{"compound": "Au2Pd6V", "space_group": "C2/m", "system": "applied [001]–[010] shear of +1.5%", "method": "DFT (PBEsol)", "net magnetization [μ_B/atom]": 0.09}
{"compound": "Sr2CoPt3Si4", "space_group": "P-4m2", "method": "PET-OMat-S (machine-learned potential)", "ΔE_f [eV atom⁻¹]": -0.80}